| Compound | System | Functional | Remark | ¹⁷O quadrupole coupling C_Q (eQV_zz/h) [MHz] | Electric field gradient asymmetry parameter |
|---|---|---|---|---|---|
| amorphous InGaZnO4 of low density (5.24 g/cm³) | O atom (bonded to 1 In and 2 Ga; 2.55 Å from the defect) at an O vacancy holding one H (charge -1; as H on metal; the missing O was bonded to 1 In, 1 Ga and 1 Zn; nearest metals Zn at 1.5 Å, Ga at 1.9 Å, In at 2.2 Å, Zn at 2.7 Å and In at 3.1 Å) | r2SCAN | such values missed their lab check; a learned potential made the glass; metals trap two of the electrons, and in HSE06 such forms are almost never as stable as charge +1 | 5.61 | 0.43 |